First-principles data

transition-state theory on optB88-vdW//r2SCAN+rVV10 gives the reaction Ru(tmm)(CO)3 → Ru(tmm)(CO)2* + CO (Ru(tmm)(CO)3 = tricarbonyl(trimethylenemethane)ruthenium) at a full inhibitor layer of acetylacetone (enol) (bound by Hacac + NH2* → C5H7O2* + NH3; 3.4 per nm²) on amorphous Si3N4 with 4.3 NH2 and 4.3 NH per nm² (1.16 nm² cell, gas at 10 Pa) (remark: not checked against measurements; from a constrained structure, not a true saddle; its edge-sharing tetrahedra may be unusually reactive; one patch of a glass that a learned potential made; the final products' energy is unknown; the slab has a lower form; with estimated vibrations) a log10 of net reaction events per site per second at 150 °C, disregarding competing reactions of -69.4, a log10 of net reaction events per site per second at 250 °C, disregarding competing reactions of -56.2 and a log10 of net reaction events per site per second at 350 °C, disregarding competing reactions of -47.2.
transition-state theory on HSE06-D3(BJ)//r2SCAN+rVV10 gives the reaction [C4H9S]* + MoCl5 → Cl* + [C4H9S]MoCl4 at a full inhibitor layer of butanethiol (bound by BuSH → C4H9S* + H*; 0.7 per nm²) on dried a-SiO2 with strained, exposed Si sites and 1.4 free OH/nm² (1.45 nm² cell, gas at 10 Pa) (remark: not checked against measurements; an unconfirmed saddle; one patch of a glass that a learned potential made; the slab has a lower form; with estimated vibrations) a log10 of net reaction events per site per second at 250 °C, disregarding competing reactions of -1.4, a log10 of net reaction events per site per second at 400 °C, disregarding competing reactions of -1.4 and a log10 of net reaction events per site per second at 550 °C, disregarding competing reactions of -1.4.
transition-state theory on optB88-vdW//r2SCAN+rVV10 gives the reaction MoCp2H2 → MoH(C5H5)2* + H* (MoCp2H2 = bis(cyclopentadienyl)dihydridomolybdenum) at a full inhibitor layer of acetylacetone (enol) (bound by Hacac → C5H7O2* + ½ H2; 2.7 per nm²) on bare W(110) surface (1.48 nm² cell, gas at 10 Pa) (remark: not checked against measurements; a higher saddle may lie on the way; assumes that the H is carried off; from a constrained structure, not a true saddle; other bonds change too; the inhibitors move aside, over an unknown barrier; the top may be a constrained point on the way into the layer; with estimated vibrations) a log10 of net reaction events per site per second at 150 °C, disregarding competing reactions of -31.0, a log10 of net reaction events per site per second at 250 °C, disregarding competing reactions of -25.3 and a log10 of net reaction events per site per second at 350 °C, disregarding competing reactions of -21.4.
transition-state theory on rev-vdW-DF2//r2SCAN+rVV10 gives the reaction Mo(MeCp)(CO)2(NO) → O* + C8H7MoNO2* (Mo(MeCp)(CO)2(NO) = dicarbonyl(methylcyclopentadienyl)(nitrosyl)molybdenum) at a full inhibitor layer of acetic acid (bound by AcOH → C2H3O* + O* + ½ H2; 3.9 per nm²) on bare Mo(110) surface (1.54 nm² cell, gas at 10 Pa) (remark: not checked against measurements; from a constrained structure, not a true saddle; with estimated vibrations) a log10 of net reaction events per site per second at 150 °C, disregarding competing reactions of 4.2, a log10 of net reaction events per site per second at 250 °C, disregarding competing reactions of 4.2 and a log10 of net reaction events per site per second at 350 °C, disregarding competing reactions of 4.1.
transition-state theory on optB88-vdW//r2SCAN+rVV10 predicts that the reaction O-[C5H13O2Si]* + HfCl4 → O-HfCl3* + [C5H13O2Si]Cl* at a full inhibitor layer of trimethoxy(propyl)silane (bound by Si(nPr)(OMe)3 + H* → SiC5H13O2* + CH4O; 2.0 per nm²), less one molecule per cell, on a-TiO2 slab with 4.1 surface OH per nm² (1.46 nm² cell, gas at 10 Pa) (remark: not checked against measurements; one patch of a glass that a learned potential made; other bonds change too; the product can fall back, so it assumes a further step that takes 1 s; with estimated vibrations) has a log10 of net reaction events per site per second at 150 °C, disregarding competing reactions of -13.4, a log10 of net reaction events per site per second at 250 °C, disregarding competing reactions of -10.8 and a log10 of net reaction events per site per second at 350 °C, disregarding competing reactions of -9.1.
transition-state theory on rev-vdW-DF2//r2SCAN+rVV10 gives the reaction [C2H3O2]* + MoCl5 → Cl* + [C2H3O2]MoCl4* at a full inhibitor layer of acetic acid (bound by AcOH + OH* → C2H3O2* + H2O; 3.8 per nm²), less one molecule per cell, on amorphous-like RuO2 layer on Ru(0001) with 3.8 surface OH per nm² (modelling Ru's native oxide) (1.57 nm² cell, gas at 10 Pa) (remark: not checked against measurements; its electronic state is in doubt; one patch of a glass that a learned potential made; other bonds change too; the product can fall back, so it assumes a further step that takes 1 s; the reference layer relaxed to a lower form; with estimated vibrations) a log10 of net reaction events per site per second at 250 °C, disregarding competing reactions of 3.4, a log10 of net reaction events per site per second at 400 °C, disregarding competing reactions of -0.6 and a log10 of net reaction events per site per second at 550 °C, disregarding competing reactions of -3.1.
transition-state theory on r2SCAN+rVV10 predicts that the reaction O-H* + HfCp2Me2 → O-Hf(C5H5)Me2* + CpH (HfCp2Me2 = bis(cyclopentadienyl)dimethylhafnium) at a full inhibitor layer of (dimethylamino)trimethylsilane (bound by SiMe3(NMe2) + H* → SiC3H9* + C2H7N; 2.5 per nm²), less one molecule per cell, on amorphous HfO2 with 6.7 OH per nm² (1.19 nm² cell, gas at 10 Pa) (remark: not checked against measurements; from a constrained structure, not a true saddle; one patch of a glass that a learned potential made; with estimated vibrations) has a log10 of net reaction events per site per second at 150 °C, disregarding competing reactions of -19.2, a log10 of net reaction events per site per second at 250 °C, disregarding competing reactions of -16.0 and a log10 of net reaction events per site per second at 350 °C, disregarding competing reactions of -13.9.
transition-state theory on rev-vdW-DF2//r2SCAN+rVV10 predicts that the reaction C4H12NSi* + H2 → C4H13NSi + H* at a full inhibitor layer of bis(dimethylamino)dimethylsilane (bound by SiMe2(NMe2)2 → SiC4H12N* + C2H6N*; 1.1 per nm²) on pristine TiN(100) (1.78 nm² cell, gas at 10 Pa) (remark: r2SCAN+rVV10 missed its lab check on layers' densities and losses; its electronic state is in doubt; other bonds change too) has a log10 of net reaction events per site per second at 150 °C, disregarding competing reactions of -24.7, a log10 of net reaction events per site per second at 250 °C, disregarding competing reactions of -19.4, a log10 of net reaction events per site per second at 350 °C, disregarding competing reactions of -15.8 and a log10 of net reaction events per site per second at 450 °C, disregarding competing reactions of -13.2.